Calculated properties

## SiO2 (amorphous, Si-CH3 coverage 4.1 nm⁻²), etch step (*O)3Si(CH3) + HF(g) + HF(g) → (*O)3SiF + CH4(g) + HF(g) (HF replacing CH3, with a second HF as the proton's relay), at the Si that starts bonded to O at 1.62, O at 1.64, O at 1.67 and C at 1.85 Å, whose 1.85 Å bond breaks, 1.45 nm² cell
transition-state theory on RPBE//r²SCAN+rVV10 results
remark: r2SCAN+rVV10 missed its lab check on barriers; may include the release of crowding strain; one patch of a glass that a learned potential made; one site of one small amorphous model
base-10 logarithm of the first-order rate constant in s⁻¹ for reaction of the adsorbed reactant at 25 °C: -28.5
base-10 logarithm of the first-order rate constant in s⁻¹ for reaction of the adsorbed reactant at 250 °C: -11.5
base-10 logarithm of the first-order rate constant in s⁻¹ for reaction of the adsorbed reactant at 600 °C: -2.5

## H-covered Si(001)-2×1, with one Ge atom just under the site, reaction SiCl2(g) + H* → SiHCl2* (insertion in a surface bond) at a surface Si atom, 2.36 nm² cell
transition-state theory on rev-vdW-DF2//r²SCAN+rVV10 results
remark: not checked against measurements
log₁₀ of the first-order rate constant for reaction from the adsorbed state, in s⁻¹, at 800 °C: 9.3
log₁₀ of the first-order rate constant for reaction from the adsorbed state, in s⁻¹, at 1000 °C: 9.7

## stepped Si(001)-2x1:H surface, SB steps, rebonded edge structure, reaction Si3H8(g) + H* → Si2H5* + SiH4(g) (exchange with a surface group; the molecule's Si atom gives one of its own H atoms to the leaving group, and takes the surface's) at a surface Si atom that is rebonded to a step, 4.73 nm² cell
transition-state theory on ωB97M-V//r²SCAN+rVV10 with a CCSD(T) cluster correction results
remark: not checked against measurements
log₁₀ of the first-order rate constant for reaction from the adsorbed state, in s⁻¹, at 800 °C: 3.8
log₁₀ of the first-order rate constant for reaction from the adsorbed state, in s⁻¹, at 1000 °C: 5.1